DFT results

- CuAu-ordered GaInP2: HSE06 (remark: doubtful: it includes the strain energy of another functional's geometry) mixing enthalpy with respect to F-43m InP and F-43m GaP 25.33 meV atom⁻¹